DFT results

compound; system; method; remark; dissolution energy of bixbyite Gd2O3 with displaced host cations forming monoclinic ZrO2 [eV per Gd]; magnitude of the doping-induced change in the vacuum-level step [eV]
free-standing (111) slab of monoclinic (P21/c) ZrO2 with 6 cation layers; bare slab, 2 Gd_Zr + 1 V_O per 49 Å² cell, Gd in the middle layers; r2SCAN+rVV10; not checked against measurements; 0.647; 0.25